First-principles data

PBEsol + Boltzmann transport with a constant relaxation time gives C14 Os2Y (space group P6_3/mmc) (r2SCAN structure) (remark: the same calculation in r2SCAN missed its lab check on Hall coefficients for a constant mean free path; a component's sign depends on the scattering that is assumed) an ordinary weak-field Hall coefficient at 295 K (negative if electron-like) (field along a) of 2.03 ×10⁻¹⁰ m³/C, an ordinary weak-field Hall coefficient at 295 K (negative if electron-like) (field along c) of -1.93 ×10⁻¹⁰ m³/C and an ordinary weak-field Hall coefficient at 295 K (negative if electron-like) (averaged over directions) of 0.710 ×10⁻¹⁰ m³/C.

r2SCAN + Boltzmann transport with a constant mean free path predicts that AsPd5 (space group C2/m) (r2SCAN structure, axes a < b < c) (remark: this method missed its lab check; the bands' parts of the mean Hall coefficient nearly cancel, so unequal scattering could change even its sign) has an ordinary weak-field Hall coefficient at 295 K (negative if electron-like) (averaged over directions) of -0.607 ×10⁻¹⁰ m³/C.

PBEsol + Boltzmann transport with electron-phonon scattering predicts that γ''-NbNi3 (space group I4/mmm) (remark: the same calculation in r2SCAN missed its lab check on Hall coefficients for a constant mean free path) has an ordinary weak-field Hall coefficient at 295 K (negative if electron-like) (field along a) of 1.62 ×10⁻¹⁰ m³/C, an ordinary weak-field Hall coefficient at 295 K (negative if electron-like) (field along c) of 2.31 ×10⁻¹⁰ m³/C, an ordinary weak-field Hall coefficient at 295 K (negative if electron-like) (averaged over directions) of 1.85 ×10⁻¹⁰ m³/C and a phonon-limited Hall mobility at 295 K (from the means over directions) of 17 cm²/(V s).

r2SCAN + Boltzmann transport with a constant mean free path predicts that BaIr2P2 (space group I4/mmm) (r2SCAN structure) (remark: this method missed its lab check; a component's sign depends on the scattering that is assumed) has an ordinary weak-field Hall coefficient at 295 K (negative if electron-like) (field along a) of -0.896 ×10⁻¹⁰ m³/C, an ordinary weak-field Hall coefficient at 295 K (negative if electron-like) (field along c) of 0.468 ×10⁻¹⁰ m³/C and an ordinary weak-field Hall coefficient at 295 K (negative if electron-like) (averaged over directions) of -0.441 ×10⁻¹⁰ m³/C.

r2SCAN+SOC + Boltzmann transport with a constant mean free path gives Li5Na2Sn4 (space group R-3m) (r2SCAN structure) (remark: the same calculation in r2SCAN missed its lab check; so anisotropic that a polycrystal's value can lie far from the mean; numerically unsure, as it hardly conducts in one direction) an ordinary weak-field Hall coefficient at 295 K (negative if electron-like) (field along a) of -0.862 ×10⁻¹⁰ m³/C, an ordinary weak-field Hall coefficient at 295 K (negative if electron-like) (field along c) of -5.37 ×10⁻¹⁰ m³/C and an ordinary weak-field Hall coefficient at 295 K (negative if electron-like) (averaged over directions) of -2.37 ×10⁻¹⁰ m³/C.

PBEsol + Boltzmann transport with a constant mean free path gives LiAu3 (space group Pm-3m) (r2SCAN structure) (remark: the same calculation in r2SCAN missed its lab check; the mean Hall coefficient's sign depends on the scattering that is assumed) an ordinary weak-field Hall coefficient at 295 K (negative if electron-like) of -0.722 ×10⁻¹⁰ m³/C.

HSE06 + Boltzmann transport with a constant mean free path gives Au3Y (space group Pmmn) (r2SCAN structure, axes a < c < b) (remark: the same calculation in r2SCAN missed its lab check; the mean Hall coefficient's sign depends on the scattering that is assumed) an ordinary weak-field Hall coefficient at 295 K (negative if electron-like) (field along a) of -0.366 ×10⁻¹⁰ m³/C, an ordinary weak-field Hall coefficient at 295 K (negative if electron-like) (field along b) of 0.497 ×10⁻¹⁰ m³/C, an ordinary weak-field Hall coefficient at 295 K (negative if electron-like) (field along c) of 2.97 ×10⁻¹⁰ m³/C and an ordinary weak-field Hall coefficient at 295 K (negative if electron-like) (averaged over directions) of 1.03 ×10⁻¹⁰ m³/C.

r2SCAN + Boltzmann transport with a constant mean free path predicts that Cu4Hf3Si4 (space group Immm) (r2SCAN structure, axes a < b < c) (remark: this method missed its lab check) has an ordinary weak-field Hall coefficient at 295 K (negative if electron-like) (field along a) of -0.946 ×10⁻¹⁰ m³/C, an ordinary weak-field Hall coefficient at 295 K (negative if electron-like) (field along b) of 2.72 ×10⁻¹⁰ m³/C, an ordinary weak-field Hall coefficient at 295 K (negative if electron-like) (field along c) of 5.52 ×10⁻¹⁰ m³/C and an ordinary weak-field Hall coefficient at 295 K (negative if electron-like) (averaged over directions) of 2.43 ×10⁻¹⁰ m³/C.